compound  symmetry  method  result
Hg$_4$B$_6$O$_{13}$  No. 217  r2SCAN  electronic contribution to the dielectric constant from r2SCAN 4.02
K$_4$TeO$_5$  No. 79  r2SCAN  calculated band gap 2.34 eV
KAg$_2$P  No. 70  HSE06  calculated minimum direct band gap 1.31 eV
ordered NaAsSe$_{0.5}$S$_{1.5}$  No. 1  r2SCAN  formation energy from the elements -0.71 eV/atom